DFT results

diberyllium carbide (Fm-3m) / r²SCAN / highest lattice vibrational frequency 984 cm⁻¹ / zone-center wavenumber ν_LO of the highest longitudinal mode 954 cm⁻¹ / phonon band center 625 cm⁻¹ / Θ_D from the first moment of the phonon DOS 1199 K / width of the largest phonon bandgap 0 cm⁻¹ / vibrational energy at 0 K 116.2 meV/atom
Ag3PSe4 (Pmn21) / r²SCAN / highest lattice vibrational frequency 421 cm⁻¹ / zone-center wavenumber ν_LO of the highest longitudinal mode 421 cm⁻¹ / phonon band center 140 cm⁻¹ / Θ_D from the first moment of the phonon DOS 268 K / width of the largest phonon bandgap 155 cm⁻¹ / vibrational energy at 0 K 26.0 meV/atom
IrN2 (P21/c) / r²SCAN / highest lattice vibrational frequency 904 cm⁻¹ / phonon band center 529 cm⁻¹ / Θ_D from the first moment of the phonon DOS 1015 K / width of the largest phonon bandgap 191 cm⁻¹ / vibrational energy at 0 K 98.4 meV/atom / constant-volume specific heat capacity at 298 K 0.203 kJ/(kg K)
thallium gallium ditelluride (I4/mcm) / r2SCAN+rVV10 / highest lattice vibrational frequency 227 cm⁻¹ / phonon band center 96 cm⁻¹ / Θ_D from the first moment of the phonon DOS 185 K / width of the largest phonon bandgap 28 cm⁻¹ / vibrational energy at 0 K 17.9 meV/atom / constant-volume specific heat capacity at 298 K 0.184 kJ/(kg K) [lab value: Debye temperature 155 K (TlSe type)]
Ag2In2Te3Se (C2) / r2SCAN+rVV10 / highest lattice vibrational frequency 209 cm⁻¹ / zone-center wavenumber ν_LO of the highest longitudinal mode 209 cm⁻¹ / phonon band center 107 cm⁻¹ / Θ_D from the first moment of the phonon DOS 205 K / width of the largest phonon bandgap 10 cm⁻¹ / vibrational energy at 0 K 19.9 meV/atom
Cs2SnS3 (C2/m) / r2SCAN+rVV10 / highest lattice vibrational frequency 412 cm⁻¹ / zone-center wavenumber ν_LO of the highest longitudinal mode 412 cm⁻¹ / phonon band center 142 cm⁻¹ / Θ_D from the first moment of the phonon DOS 272 K / width of the largest phonon bandgap 79 cm⁻¹ / vibrational energy at 0 K 26.4 meV/atom
PbVO3Cl (Pnma) / r2SCAN+rVV10 / highest lattice vibrational frequency 1012 cm⁻¹ / zone-center wavenumber ν_LO of the highest longitudinal mode 1012 cm⁻¹ / phonon band center 316 cm⁻¹ / Θ_D from the first moment of the phonon DOS 607 K / width of the largest phonon bandgap 198 cm⁻¹ / vibrational energy at 0 K 58.8 meV/atom
La2AlCrO6 (C2/m) / r2SCAN+U / highest lattice vibrational frequency 757 cm⁻¹ / phonon band center 355 cm⁻¹ / Θ_D from the first moment of the phonon DOS 681 K / width of the largest phonon bandgap 37 cm⁻¹ / vibrational energy at 0 K 66.0 meV/atom / constant-volume specific heat capacity at 298 K 0.423 kJ/(kg K)